Calculated properties

RhMn4Zr5 in P4/mmm, tetragonal / r2SCAN with spin–orbit coupling / magnetic anisotropy constant K: 0.44 MJ/m³ / magneto-crystalline anisotropy energy E_MCA: 0.13 meV per magnetic atom
InFe2Sc2 in C2/m, monoclinic / r2SCAN with spin–orbit coupling / magnetic anisotropy constant K: 0.38 MJ/m³ / magneto-crystalline anisotropy energy E_MCA: 0.11 meV per magnetic atom
ordered Cd0.6Zn0.4Te0.2Se0.8 in Imm2, orthorhombic / HSE06 with spin–orbit coupling / thermopower S (undoped, T = 600 K): -612 μV K⁻¹
TaIn2Br8 in P-1, triclinic / r2SCAN+rVV10 shifted to the HSE06 gap / n(589 nm): 1.70
AuTa3N in Cmcm, orthorhombic, Au-197 Moessbauer spectrometry / r2SCAN / gold quadrupole splitting Δ: 3.53 mm/s / electric field gradient Vzz at Au: 32.9 ×10²¹ V/m² / EFG asymmetry parameter η at the Au site: 0.28
MgSiAsP in Cc, monoclinic / r2SCAN / polaronic hole mass: 0.45 mₑ
cobalt(III) phosphate in Pna21, orthorhombic / r2SCAN+U / RMS atomic displacement (O, a axis, 298 K): 0.154 Å / root-mean-square displacement of oxygen atoms along b at 298 K: 0.151 Å / square root of the c-axis mean-square displacement (MSD) of O at 298 K: 0.145 Å
DyCuS2 in Pnma / r2SCAN / αe: 1.48 / polaron binding energy E_pol (electron): 49 meV / polaronic electron mass: 1.1 mₑ
La4AuAsS2 in P2/m, 197Au Mössbauer spectrum / r2SCAN+rVV10 / gold quadrupole splitting Δ: -1.41 mm/s / electric field gradient Vzz at Au: -13.1 ×10²¹ V/m² / EFG asymmetry parameter η at the Au site: 0.33
dibarium nitride in C2/m, monoclinic / r2SCAN+rVV10 / net magnetization: 0.00 μB per atom
In2AuNa in Cmcm, orthorhombic / r2SCAN / electric field gradient Vzz at Au: 15.6 ×10²¹ V/m² / EFG asymmetry parameter η at the Au site: 0.01
KH3PO3F in P21/c, monoclinic / r2SCAN / RMS atomic displacement (P, a axis, 298 K): 0.133 Å / root-mean-square displacement of phosphorus atoms along b at 298 K: 0.160 Å / square root of the c-axis mean-square displacement (MSD) of P at 298 K: 0.150 Å / RMS atomic displacement (O, a axis, 298 K): 0.155 Å / root-mean-square displacement of oxygen atoms along b at 298 K: 0.194 Å / square root of the c-axis mean-square displacement (MSD) of O at 298 K: 0.168 Å
Au2LaSr2 in P4/mbm, tetragonal, Au-197 Moessbauer spectrometry / r2SCAN / gold quadrupole splitting Δ: -0.80 mm/s / electric field gradient Vzz at Au: -6.95 ×10²¹ V/m² / EFG asymmetry parameter η at the Au site: 0.73
Bi2SnPo4 in R-3m, rhombohedral / r2SCAN+rVV10 / E_hull: 0.0 meV atom⁻¹
Mo2O8P in P212121, orthorhombic / r2SCAN+U / C55: 64.9 GPa
Co2MnO6 in C2/m / HSE06 / max. abs. magnetic moment per Mn atom (within atomic spheres): 2.66 μB / max. abs. magnetic moment per Co atom (within atomic spheres): 1.06 μB